crystal	space group	theory	remark	result
amorphous Zr0.9Sc0.1O1.95/gallium nitride stack	-	r2SCAN with hybrid band edges	a learned potential made the glass; this method failed a lab check: barrier for electrons	Ec(insulator) - Ec(semiconductor) 1.32 eV
fcc platinum(110)/orthorhombic LaAsTe(101), coincidence cell 2	-	r2SCAN+rVV10	this method failed a lab check: work of separation	W_sep 2.25 J/m²
orthorhombic Ti3B4(001)/cubic sodium fluoride (100)	-	r2SCAN+rVV10	-	closest atomic contact across the interface 1.92 Å; interface dipole 2.98 eV
cubic Laves phase PrPt2(110)/cubic tantalum nitride (100)	-	r2SCAN+rVV10	-	W_sep 2.19 J/m²; closest atomic contact across the interface 2.25 Å; work function of the film minus that of the substrate 0.453 eV
orthorhombic ScAlN2(010) [wurtzite (10-10)] grown on cubic germanium(111), coincidence cell 3	-	r2SCAN+rVV10 with HSE06 band edges	-	Ev(film) - Ev(substrate) -2.65 eV; Ec(film) - Ec(substrate) 0.885 eV
fcc gold(111)/cubic beryllium selenide (110)	-	r2SCAN+rVV10	-	closest atomic contact across the interface 2.34 Å; interface dipole 0.228 eV
orthorhombic copper monotelluride (001)/β-BeO2H2(101) stack	-	r2SCAN+rVV10 with HSE06 band edges	this method failed a lab check: a barrier's change between two metals on one substrate	n-type Schottky barrier height 3.70 eV; p-type Schottky barrier height 3.91 eV
rutile iridium oxide (110)/tetragonal barium trisulfide (001)	-	r2SCAN+rVV10	this method failed a lab check: work of separation	W_sep 1.69 J/m²
monolayer WTeS stacked on monolayer tin diselenide	-	r2SCAN+rVV10 with HSE06 band edges	-	Ec(top layer) - Ec(bottom layer) 0.641 eV
cubic rubidium iodide (100)/tetragonal strontium molybdate (001)	-	r2SCAN+rVV10	-	W_sep 0.463 J/m²; closest atomic contact across the interface 2.95 Å; interface dipole -0.340 eV
trigonal SrMg2As2(0001)/cubic zinc selenide (110)	-	r2SCAN+rVV10	-	W_sep 0.684 J/m²; closest atomic contact across the interface 2.51 Å; interface dipole -1.28 eV
palladium monosilicide/germanium(001) stack	-	r²SCAN	-	γ_int 0.661 J/m²
orthorhombic Bi2TeO5(100)/cubic gallium arsenide (110)	-	r2SCAN+rVV10	-	W_sep 0.405 J/m²; closest atomic contact across the interface 1.99 Å; interface dipole -1.20 eV
arsenic(0001)–1L-ZrS3 interface	-	r2SCAN+rVV10 with HSE06 band edges	this method failed a lab check: a barrier's change between two contacts, against spectra	n-type Schottky barrier height 0.160 eV; p-type Schottky barrier height 1.86 eV
P6422 TaSi2(0001) on Fm-3m Ag(100), fit 4	-	r2SCAN+rVV10	-	W_sep 2.28 J/m²; closest atomic contact across the interface 2.52 Å; work function of the film minus that of the substrate 0.0236 eV
trigonal tellurium(10-10)/monoclinic yttrium niobate (010)	-	r2SCAN+rVV10	-	W_sep 0.244 J/m²; closest atomic contact across the interface 3.00 Å; interface dipole -0.171 eV
cubic zinc selenide (110) grown on cubic potassium hexachloroplatinate (110)	-	r2SCAN+rVV10 with HSE06 band edges	-	Ev(film) - Ev(substrate) 2.15 eV; Ec(film) - Ec(substrate) 1.57 eV
Hf3Pd2In3	P-62m	r2SCAN+rVV10	-	DFT (r2SCAN+rVV10) work of adhesion to the magnesium (0001) surface 1.89 J/m²
cubic titanium carbide (100)/fcc platinum(100), coincidence cell 3	-	r2SCAN+rVV10	-	W_sep 3.15 J/m²; closest atomic contact across the interface 2.09 Å; work function of the film minus that of the substrate -1.24 eV
cubic LaRh2(111)/hexagonal SrIn2P2(0001) stack	-	r2SCAN+rVV10 with HSE06 band edges	this method failed a lab check: a barrier's change between two metals on one substrate	n-type Schottky barrier height 0.882 eV; p-type Schottky barrier height 0.121 eV
monoclinic BaB2S4	#9	HSE06 with spin-orbit coupling where it matters, over all directions	-	CBM effective mass 1.33 m₀
P4/mmm TiAlN2(001) [rock salt (100)] on C2/c Y2GeO5(10-1)	-	r2SCAN+rVV10	this method failed a lab check: work of separation	W_sep 1.52 J/m²
monolayer scandium oxybromide stacked on monolayer tin selenide	-	HSE06 with r2SCAN's spin-orbit shift	-	calculated bandgap of the bottom layer 1.51 eV; calculated bandgap of the top layer 4.83 eV
interface of gallium nitride with Al0.125Ga0.875N on a (0001) ZnO substrate	-	HSE06 + SOC	-	Ec(second layer) - Ec(first layer) 0.147 eV; calculated bandgap of the first layer 3.04 eV; calculated bandgap of the second layer 3.25 eV
rhombohedral PdCoO2(01-12)/orthorhombic lanthanum yttrium oxide (001)	-	r2SCAN+rVV10	this method failed a lab check: work of separation	W_sep 1.94 J/m²
Fm-3m Pd(110) on R-3c NdAlO3(10-14)	-	r2SCAN+rVV10	this method failed a lab check: work of separation	W_sep 1.51 J/m²
rhombohedral RbHoO2(10-14)/silicon carbide (110) [F-43m]	-	r2SCAN+rVV10	-	W_sep 1.33 J/m²; closest atomic contact across the interface 1.63 Å; interface dipole -3.35 eV
marcasite-type copper diselenide (010)/fluorite calcium fluoride (111)	-	r2SCAN+rVV10	this method failed a lab check: work of separation	W_sep 0.236 J/m²
tetragonal AgIn5Se8(001)/orthorhombic strontium zirconate (010)	-	r2SCAN+rVV10	-	W_sep 0.607 J/m²; closest atomic contact across the interface 2.23 Å; interface dipole -0.248 eV
palladium(110)–1L-InSe interface	-	r2SCAN+rVV10 with HSE06 band edges	this method failed a lab check: a barrier's change between two contacts, against spectra	n-type Schottky barrier height 0.667 eV; p-type Schottky barrier height 1.74 eV
monoclinic Zr3TiN	#11	r²SCAN	-	magnetization M 0.00 μ_B/atom
film of gold(001) on lithium phosphate (110) (lithiophosphate type)	-	r2SCAN+rVV10 with HSE06 band edges	-	n-type Schottky barrier height 5.05 eV